Calculated properties

| Formula | Functional | Remark | Band offset VBM(film) − VBM(substrate) [eV] | Band offset CBM(film) − CBM(substrate) [eV] |
|---|---|---|---|---|
| Se(10-10)/MgGeP2(110) interface | r²SCAN+rVV10 with HSE06 band edges | - | 0.46 | -0.05 |
| ZnSe(100)/ZnGeAs2(100) interface, fit 2 | r²SCAN+rVV10 with HSE06 band edges | not checked against measurements | -0.68 | 0.64 |
| P-4m2 InGaP2(112) [zincblende (110)] on I-42d ZnGeAs2(110), fit 2 | HSE06 | not checked against measurements | -0.44 | 0.31 |
| Dy2O3(110)/cubic GaN(110) interface | r²SCAN+rVV10 with HSE06 band edges | 4f levels left out | -1.73 | 0.76 |